Hf2Co2Zn [P4/mbm] / PET-OMat-S (machine-learned potential) / G_Hill 35.43 GPa / isotropic Young's modulus in the Voigt–Reuss–Hill (VRH) scheme 97.16 GPa / C11 167.4 GPa / C12 79.02 GPa / C13 136.2 GPa / C33 173.9 GPa
TaRu3 [I4/mmm, No. 139], constrained to the TaAl3 lattice / MACE-MPA-0 (machine-learned potential) / G_Hill 76.74 GPa / isotropic Young's modulus in the Voigt–Reuss–Hill (VRH) scheme 205.8 GPa / C11 316.4 GPa / C12 261.4 GPa / C13 147.0 GPa / C33 258.6 GPa
YAl12 [Fm-3m, No. 225] / PET-MAD-S 1.6 (machine-learned potential) / G_Hill 30.06 GPa / isotropic Young's modulus in the Voigt–Reuss–Hill (VRH) scheme 75.86 GPa / C11 73.53 GPa / C12 42.92 GPa / C44 47.11 GPa / Voigt-Reuss-Hill Poisson ratio ν_VRH 0.262
PbIrF6 [R-3, No. 148] / SevenNet-l3i5 (machine-learned potential) (remark: doubtful: it relaxed to a cell whose proportions differ from the given one's by over 8%) / G_Hill 8.77 GPa / isotropic Young's modulus in the Voigt–Reuss–Hill (VRH) scheme 21.43 GPa / C11 21.89 GPa / C12 0.39 GPa / C13 13.51 GPa / C33 34.39 GPa
Ba6SiGeO2 [P4/mmm] / SevenNet-l3i5 (machine-learned potential) / G_Hill 15.94 GPa / isotropic Young's modulus in the Voigt–Reuss–Hill (VRH) scheme 42.05 GPa / C11 62.84 GPa / C12 26.57 GPa / C13 26.64 GPa / C33 63.07 GPa
Rb2InH5 [P4/mmm, No. 123], constrained to the K2InH5 lattice / PET-OMAD-S (machine-learned potential) / G_Hill 14.45 GPa / isotropic Young's modulus in the Voigt–Reuss–Hill (VRH) scheme 35.84 GPa / C11 40.59 GPa / C12 4.51 GPa / C13 15.20 GPa / C33 67.65 GPa
Zr2Pt3 [Cmcm] / PET-MAD-S 1.6 (machine-learned potential) / G_Hill 50.90 GPa / isotropic Young's modulus in the Voigt–Reuss–Hill (VRH) scheme 135.4 GPa / Voigt-Reuss-Hill Poisson ratio ν_VRH 0.330 / polycrystalline longitudinal sound velocity 3.773 km/s / isotropic aggregate VS 1.900 km/s / θD from elastic constants 241.7 K
LiSb3O4Br2 [Amm2] / SevenNet-l3i5+D3(BJ) (machine-learned potential) / G_Hill 25.82 GPa / isotropic Young's modulus in the Voigt–Reuss–Hill (VRH) scheme 66.91 GPa / Voigt-Reuss-Hill Poisson ratio ν_VRH 0.296 / polycrystalline longitudinal sound velocity 3.928 km/s / isotropic aggregate VS 2.115 km/s / θD from elastic constants 272.6 K
Lu2Zr2S7 [Fd-3m], on the lattice of La2Zr2S7 / SevenNet-0 (machine-learned potential) / G_Hill 19.91 GPa / isotropic Young's modulus in the Voigt–Reuss–Hill (VRH) scheme 53.42 GPa / C11 111.0 GPa / C12 28.88 GPa / C44 11.70 GPa / Voigt-Reuss-Hill Poisson ratio ν_VRH 0.342
SrMnCl4 [P2/m, No. 10] / rev-vdW-DF2 / G_Hill 9.39 GPa / isotropic Young's modulus in the Voigt–Reuss–Hill (VRH) scheme 24.14 GPa / maximum site-projected spin moment 4.444 μB / Voigt-Reuss-Hill Poisson ratio ν_VRH 0.285
Ti4Pt5Al [P4/mmm] / PET-OMat-S (machine-learned potential) / G_Hill 81.39 GPa / isotropic Young's modulus in the Voigt–Reuss–Hill (VRH) scheme 213.0 GPa / C11 292.9 GPa / C12 104.6 GPa / C13 143.5 GPa / C33 304.9 GPa
ordered CdS0.2Se0.2Te0.6 [R3m, No. 160] / Stillinger-Weber (force field) / G_Hill 24.21 GPa / isotropic Young's modulus in the Voigt–Reuss–Hill (VRH) scheme 62.08 GPa / C11 81.33 GPa / C12 31.53 GPa / C13 28.88 GPa / C33 86.63 GPa
Ti2MoGe6 [C222, No. 21], constrained to the V2MoGe6 lattice / PET-OMAD-S (machine-learned potential) / G_Hill 111.1 GPa / isotropic Young's modulus in the Voigt–Reuss–Hill (VRH) scheme 273.8 GPa / Voigt-Reuss-Hill Poisson ratio ν_VRH 0.233 / polycrystalline longitudinal sound velocity 6.299 km/s / isotropic aggregate VS 3.719 km/s / θD from elastic constants 504.0 K
Zr3Co2Ga3 [P-62m, No. 189] / PET-OMat-S (machine-learned potential) / G_Hill 60.92 GPa / isotropic Young's modulus in the Voigt–Reuss–Hill (VRH) scheme 156.5 GPa / C11 190.4 GPa / C12 89.12 GPa / C13 87.09 GPa / C33 181.8 GPa
LiPtSn [F-43m, No. 216] / MACE-MPA-0 (machine-learned potential) / G_Hill 12.64 GPa / isotropic Young's modulus in the Voigt–Reuss–Hill (VRH) scheme 35.60 GPa / C11 80.93 GPa / C12 56.49 GPa / C44 12.93 GPa / Voigt-Reuss-Hill Poisson ratio ν_VRH 0.408
HgCl2 [R-3m, No. 166] / rev-vdW-DF2 / G_Hill 4.14 GPa / isotropic Young's modulus in the Voigt–Reuss–Hill (VRH) scheme 11.70 GPa / C11 42.38 GPa / C12 29.01 GPa / C13 13.29 GPa